With r2SCAN+rVV10, we obtain for RbFeTe2 (C2/c) a mean Bader charge (Rb) of 0.80 e, a mean Bader charge (Fe) of 0.70 e and a mean Bader charge (Te) of -0.75 e.